Calculated properties

Calculations on inward diffusion of O at the TiN(100) surface (5.6 O/nm² (4/cell), weakest-bound adatom, surface → subsurface (≤ 2.15 Å deep), most stable site of each, rest on the surface) with r2SCAN+rVV10 + harmonic transition-state theory on rescaled rev-vdW-DF2 geometries and vibrations (remark: not checked against measurements; metastable, as a structure with a displaced host atom lies lower; a lower route may have been missed) yield a log₁₀(k/s⁻¹) at 200 °C of -19.8, a log₁₀(k/s⁻¹) at 300 °C of -14.2 and a log₁₀(k/s⁻¹) at 400 °C of -10.3.
Calculations on a polar o-phase (Pca21) Hf0.5Zr0.5O2 (111) film with 5 layers of metal ions and vacuum on both sides (polarized along c, alternating planes of hafnium and zirconium, 2 oxygen per 45 Å² of each face exchanged one-to-one for NH) with one-shot HSE06 on r2SCAN+rVV10 orbitals and geometries (remark: not checked against measurements; sensitive to the arrangement of H) yield an ionization potential change ΔI compared with the bare slab (bulk valence band top to vacuum level, both faces averaged) of -1.26 eV.
With HSE06 ΔSCF on r2SCAN+rVV10 geometries, we obtain for a surface O atom (bonded to H and 3 Zn; level with the adsorbate-free surface's top heavy atom) beside reacted H2S (split into SH (on Zn) and H (on O)) on unfunctionalized (10-10) face of ZnO in the wurtzite structure (adsorption density 0.75 nm⁻²) (remark: its lab check passed, but had no case like this; other products may be lower) an EB(O 1s) (adsorbate-free surface E_vac = 0, calibrated to one experimental line) of 537.57 eV and an oxygen 1s core-electron binding energy shift (ΔCEBE) from the same level in the substrate of 2.19 eV.
With hybrid DFT (HSE06), we obtain for boron-site silicon adjacent to boron-site beryllium in h-BN (space group P63/mmc, no. 194) (at the measured lattice, charge +1, spin 1/2, about C1 symmetry, nucleus: N with 3 B at 1.43 to 1.46 Å, 2.44 Å from the atom with the most spin) a ¹⁴N isotropic hyperfine coupling constant of 1.88 MHz, a dipolar hyperfine coupling T of ¹⁴N (A∥ = A_iso + 2T) of 2.59 MHz, an e²Qq/h (¹⁴N) of -0.51 MHz, an asymmetry parameter of the electric-field-gradient (EFG) tensor of 0.58, a spin density integrated over the atom's Voronoi cell of 0.050 electrons and a s-projected spin magnetization within the atom's PAW sphere of 0.001 electrons.
With optB88-vdW//rev-vdW-DF2, we obtain for the reaction Cu(vtms)* → Cu* + vtms* on Cu(111) (vtms: vinyltrimethylsilane, SiC5H12) (remark: this method puts whole depositions too far uphill) an energy of reaction with all species adsorbed separately of 0.73 eV.
With RPBE on r2SCAN geometries, we obtain for a primary N recoil in GaN (space group P63mc, no. 186) (wurtzite-type, 192-atom supercell at 0 K, one trajectory, recoil atom 4-fold coordinated by Ga, launched with 42.8 eV along [-0.79 -0.21 1 -0.34], 40° from head-on with a bonding partner, Ga atom 1.5 Å along the launch line and 1.2 Å off it) (remark: not checked against measurements) an excess potential energy ΔE_pot over the pristine lattice at the trajectory's highest-energy snapshot of 30.67 eV.
Calculations on antimony hopping between interstitial positions in rhombohedral AlLaO3 (path: the lowest for long-range travel, charge +3) with DFT (PBEsol) (remark: rough, as the host's stress is far from linear; a rival form or path lies close; an unconfirmed saddle; not checked against measurements) yield a lowest eigenvalue of the saddle-point elastic dipole tensor relative to the orientation-averaged ground state (positive for lattice expansion) of 0.3 eV, a ΔP2 (ΔP1 ≤ ΔP2 ≤ ΔP3), principal values of the saddle-point elastic dipole minus the orientation-averaged ground-state dipole, positive = expansive of 6.1 eV and a largest eigenvalue of ΔPij = Pij(saddle) − ⟨Pij(ground state)⟩ averaged over orientations (positive for lattice expansion) of 12.9 eV.
Calculations on SiH3N(CH3)2/C54-TiSi2(111) (Si termination, Br precoverage 8.8 nm⁻²) (lateral cell area: 1.36 nm²) with rev-vdW-DF2 (remark: the surface itself rearranges; an adsorbed state may be short-lived; it may split as it lands; the layer has a lower arrangement that the search missed; may include a further rebuilding of the surface; the layer is metastable) yield a d_C–N of the adsorbed species of 1.46 Å, a d_N–Si of the adsorbed species of 1.74 Å and a longest Si–H bond in the adsorbed species of 1.50 Å.
Calculations on the reaction SiCl2(g) + CH3* → CH2(SiHCl2)* (insertion in a surface bond) at a surface Si atom on 4H-SiC(11-20) (rest of the surface covered with H) (one C neighbour carrying H, 1.07 nm² slab cell) with transition-state theory on HSE06-D3(BJ)//r2SCAN+rVV10 with a CCSD(T) cluster correction (remark: not checked against measurements; a higher saddle may lie on the way) yield a common logarithm of the reaction rate in s⁻¹ per open site under 1 Torr of reactant gas at 1100 °C of -4.0, a common logarithm of the reaction rate in s⁻¹ per open site under 1 Torr of reactant gas at 1350 °C of -3.0, a common logarithm of the reaction rate in s⁻¹ per open site under 1 Torr of reactant gas at 1600 °C of -2.3, a log10(k/s⁻¹) from the adsorbed state at 1100 °C of 4.8, a log10(k/s⁻¹) from the adsorbed state at 1350 °C of 6.0 and a log10(k/s⁻¹) from the adsorbed state at 1600 °C of 6.9.
Calculations on InAlP2 (P-4m2) with Mg on 12.5% of the In sites (1.4×10²¹ cm⁻³) (ordered alloy, periodic array of neutral dopants, at the undoped r2SCAN lattice, no spin-orbit coupling) with HSE06 on r2SCAN geometries (remark: not checked against measurements) yield a free-hole count per dopant of 1 and a calculated EC − EV of the undoped host of 2.266 eV.
With CCSD(T)//ωB97X-D3(BJ), we obtain for the addition reaction MoO2Br2 + HBr → MoO(OH)Br3 in the gas phase (remark: not checked against measurements; part of the path wasn't followed, so the barrier may be higher; its basis overbinds saddles with such heavy atoms, so the barrier is probably too low) an enthalpy of activation at 298 K (singlet pathway, from separated reactants) of 61.0 kJ mol⁻¹.
With hybrid DFT (HSE06), we obtain for the C-for-O substitution with H introduced near the bixbyite In2O3(001)/amorphous Al2O3 heterointerface (in bixbyite In2O3, 6.2 Å from interface 1) (remark: one site in one model) a net spin polarization N↑ − N↓ in charge state +3 of 0.00 μB.
Calculations on a silver adatom on rhenium (0001) with r2SCAN+rVV10 (remark: this method missed its lab check on metal adatoms) yield an Ead, free-atom reference (negative for exothermic adsorption) of -3.061 eV.
Calculations on a surface Ti atom (bonded to 6 O; 1.5 Å below the adsorbate-free surface's top heavy atom; one of 2 alike) beside intact adsorbed HfBr4 on hydroxyl-covered anatase TiO2(001) with a terminal OH density of 4.7 × 10¹⁴ cm⁻² (adsorption density 0.78 nm⁻²) with r2SCAN on r2SCAN+rVV10 geometries (remark: the real surface's full reconstruction is left out) yield a ground-state Bader charge of Ti of 2.34 e.
Calculations on a Ga atom (bonded to 4 O; 3.28 Å from the defect) at an O vacancy with one H 2.9 Å away (charge -1; as H on metal; the missing O was bonded to 1 Ga and 2 Zn; the metals nearest to the vacant site are Ga at 1.5 Å, Zn at 1.7 Å, Zn at 1.8 Å, Zn at 2.7 Å and Ga at 3.3 Å) in amorphous mixed oxide of indium, gallium and zinc in the atomic proportions 1:3:6 with DFT (r2SCAN) (remark: such values missed their lab check; a learned potential made the glass; metals trap two of the electrons, and in HSE06 such forms are almost never as stable as charge +1) yield a C_Q(⁷¹Ga) of 26.2 MHz and an EFG tensor asymmetry of 0.30.
Calculations on a substitutional sodium impurity in diamond (C) (charge 0, spin 3/2, about Td symmetry, nucleus: C with 3 C at 1.48 Å and 1 Na at 1.90 Å, with the most spin, mean of 4 alike) with hybrid DFT (HSE06) yield a carbon-13 contact hyperfine coupling of 28.5 MHz, a b(¹³C) (where A∥ = a + 2b) of 21.8 MHz, a spin density integrated over the atom's Voronoi cell of 0.524 electrons, a s-projected spin magnetization within the atom's PAW sphere of 0.023 electrons and a local p-channel spin population (PAW-sphere projection) of 0.351 electrons.
With PBE0-D3(BJ)//ωB97X-D3(BJ), we obtain for the gas-phase ion-pair formation e⁻ + ScCl2(OSiMe3) → ScCl2⁺ + OSiMe3⁻ + e⁻ (remark: not checked against measurements) a 0 K thermochemical limit for the reaction of 10.04 eV.
With B3LYP-D4/C-PCM, we obtain for the second transition state in the aqueous cleavage of the Si-C bond of Si(OSiH3)2(OH)-CH3 (a cluster model of a low-k organosilicate) by water (helped by ethylenediamine) (3 further explicit waters, etchant at 1 mol/L, associative path; at this point: Si-C breaks and H transfer) an interatomic distance r(Si-C) for the bond to the departing group of 2.559 Å and an imaginary frequency (absolute value) of 906 cm⁻¹.
Calculations on a Zn atom (bonded to 3 O and 1 H; to 4 O without the defect; 1.83 Å from the defect) at an O vacancy holding one H (charge +1; as H on metal; the missing O was bonded to 4 Zn; nearest metals Zn at 1.9 Å, Zn at 1.9 Å, Zn at 2.4 Å, Zn at 3.1 Å and Zn at 3.2 Å) in amorphous In-Zn oxide (In:Zn = 1:2) with HSE06 on r2SCAN geometries (remark: such values missed their lab check; a learned potential made the glass) yield a ⁶⁷Zn C_Q of -25.8 MHz.
Calculations on SiCl4 adsorbed on Si-terminated PtSi(011) (axes b < a < c) precovered with 3.8 PF3 per nm² (lateral cell area: 1.58 nm²) with optB88-vdW//rev-vdW-DF2 (remark: the same calculation in rev-vdW-DF2 missed its lab check on clean surfaces; the layer has a lower arrangement that the search missed) yield an adsorption energy E_ads (negative = bound) of -0.53 eV and a weakening of adsorption relative to the clean surface (positive if weaker) of -0.02 eV.
With rev-vdW-DF2, we obtain for the band of the antisymmetric deformation of CH3 bonded to C (mixed with the antisymmetric deformation of CH3 bonded to N; scissor of CH2 bonded to C and N; 7 modes per cell) at the reacting site after the step N-H* + Hf(NEtMe)4 → N-Hf(NEtMe)3* + HNEtMe on Si(100)-(2×1) with 0.5 ML NH2 and 0.5 ML H (one of each on every dimer, NH2 all on one side of the row) (A_cell = 1.2 nm²) (remark: not checked against measurements; the product may have lower forms) an out-of-plane IR intensity per cell of 7.0 km/mol.
With HSE06 (relaxed in HSE06), we obtain for interstitial H in amorphous In-Ga-Zn oxide (In:Ga:Zn = 10:1:1) (177-atom sample no. 2, Fermi level at the conduction band minimum, against ½H2) (remark: a learned potential made the glass; the activation energy is too high, to judge by measurements) a sum of the lowest formation energy and the long-range migration barrier, charge +1 of -0.27 eV.
Calculations on silver at an interstitial site in CdMg3Te4 (space group P-43m, no. 215) (ordered phase of the alloy, optimal growth conditions for incorporation, Ag chemical potential 0 eV relative to its elemental reference) with r2SCAN+rVV10 with HSE06 band edges (remark: a lower state may be missing; not checked against measurements) yield an E_f(q = +1, EF = E_VBM) of -0.56 eV, an E_f(q = 0, EF = E_VBM) of 2.04 eV and an energy of defect formation with the Fermi level at the gap centre of 0.82 eV.
Calculations on Al at the Σ = 9 (114)[1-10] symmetric tilt grain boundary in bcc W (solute coverage of 1.17 nm⁻²) with DFT (PBEsol) (remark: the same calculation in r2SCAN missed its lab check) yield a lowest segregation energy E_seg,min with respect to the most stable solute site in bulk W (negative if bound) of -0.63 eV.
With harmonic transition-state theory on r2SCAN+rVV10//rev-vdW-DF2, we obtain for the elementary step Mo(C6H6)(CO)3(ads) → Mo(cyclo[CCHCHCHCHCH])(CO)3(ads) + H(ads) on Mo(110) precovered with 1.7 C6H6 nm⁻² (lateral cell area: 1.75 nm²) (remark: the same calculation in rev-vdW-DF2 missed its lab check on clean surfaces' barriers; the barrier may be too high, as the path starts above the reactants' lowest state; may be too fast, as any rise to the separated fragments isn't counted) a log10 of the forward rate coefficient in s⁻¹ at 200 °C of -9.5, a log10 of the forward rate coefficient in s⁻¹ at 300 °C of -5.5, a log10 of the forward rate coefficient in s⁻¹ at 400 °C of -2.6 and a log10 γ (reaction probability per gas-phase collision with the surface, no blocking by the layer, 300 °C) of 0.0.
Calculations on the band of the O-H stretch of hydrogen-bonded OH bonded to two Al (one mode per cell) at the reacting site before the step O-H* + O-SiMe2(NMe2)* → (O)2SiMe2* + HNMe2 (earlier: SiMe2(NMe2)2 binds at O-H and loses NMe2 as HNMe2) on hydroxylated α-Al2O3(0001), with 15.3 bridging OH per nm² (1.4 nm² cell) with r2SCAN+rVV10 (remark: such values missed their lab check in r2SCAN+rVV10; rough for a hydrogen-bonded group) yield a Morse-corrected vibrational frequency of 2857 cm⁻¹.
With HSE06 on r2SCAN geometries, we obtain for an extra cobalt atom in a bond-switched, ordinary-density glassy SiO2 model (+1 charge state, average over supercells) (remark: not checked against measurements; the glass is a bond-switching model) an Em for migration 10 Å away from the lowest-energy site of 0.81 eV.
Calculations on an isolated AlN(0001) slab of 2 cation planes built from the P6_3mc wurtzite phase (OH⁻/H⁺ adsorbed on the positive/negative polar surface, 3 of each per 2×2 supercell of area 33 Å²) with r2SCAN on r2SCAN+rVV10 geometries (remark: not checked against measurements; it may have no barrier to the lower form; rough, as the bare film leaves this phase; only metastable) yield a reaction energy relative to the bare film per pair of charges added to the surfaces, with uptake of H2O (negative if favorable) of -1.909 eV.
With harmonic transition-state theory on rev-vdW-DF2, we obtain for iodine transfer from cyclo[C(CH3)(SiI)CHCHCHCH]* to the Sc/Si-terminated ScSi(010) surface (forming cyclo[C(CH3)(Si)CHCHCHCH]* + I*, axes c < a < b) (remark: this method missed its lab check on barriers) a log10 of the forward rate coefficient in s⁻¹ at 200 °C of 12.2, a log10 of the forward rate coefficient in s⁻¹ at 300 °C of 12.3, a log10 of the forward rate coefficient in s⁻¹ at 400 °C of 12.3 and a log10 of the site-normalized backward rate constant in s⁻¹ at unit coverages, 300 °C of -9.5.
With r2SCAN on r2SCAN+rVV10 geometries, we obtain for a surface O atom (bonded to H and 3 Mg, and to Ti of the adsorbate; 0.2 Å above the adsorbate-free surface's top heavy atom; one of 2 alike) beside the adsorbed product of the step O-H* + TiCl4 → O-TiCl3* + HCl on hydroxylated MgO(111), with 13.1 bridging OH per nm² (coverage 1.09 per nm²) (remark: the product may have lower forms) a ground-state Bader charge of O of -1.42 e and a Bader charge of O with the core hole (hole charge included) of -0.91 e.
With DFT-LDA, we obtain for polar orthorhombic (Pca21) HfO2 with Be on 3.12% of the cation sites and compensating vacancies on 1.56% of the O sites (epitaxially strained to the (001) plane of the polar phase at 0% biaxial strain, in its own lowest-energy orientation, single Hf31BeO63 SQS) (remark: not checked against measurements) a ΔE vs. polar Pca21 film of -0.1 meV per formula unit.
Calculations on the 180-degree domain wall lying in (100) in ferroelectric Pca21 Hf0.5Zr0.5O2 (with the tetragonal pattern reversed and the polar layers in register, cations ordered in planes that alternate along c, at -1% biaxial strain across the polar axis) with LDA on r2SCAN+rVV10 geometries (remark: not checked against measurements; the cell's two walls differ; the functionals may have ended in unlike forms of the wall) yield a domain wall energy of 222.4 mJ/m².